Calculated properties

crystal & symmetry & functional & atomic volume [Å3/atom] \\
\hline
Rb4Al2InGa3 & Cm, No. 8 & GGA-PBEsol & 31.0 \\
Li2Cd2In2Te5Se & P1, No. 1 & r2SCAN+D4 & 32.2 \\
FeCoPt4Ni2 & I4/mmm & EAM (force field) & 12.7 \\
BaPd2Zn2 & Fmmm, No. 69 & r²SCAN & 20.9 \\
ordered Cd0.6Hg0.4Se & R3m, No. 160 & HSE06 & 29.2 \\
VB3 & R-3m & GGA-PBEsol & 7.7 \\
CdFeGe2O6 & C2/c & r²SCAN & 12.1 \\
Ti4Ir4SiGe3 & Pm, No. 6 & HSE06 & 14.9 \\